Simulation summary

SrGe2P2 in R-3m, #166, freestanding sheet, 1-layer by rVV10 → E_vac − E_VBM 4.7 eV